Calculated properties

Nb10MnRe (space group I4/mmm, No. 139)
functional: MACE-MPA-0 (machine-learned potential)
remark: without LO-TO splitting
maximum zone-center phonon frequency (no LO-TO splitting): 239 cm⁻¹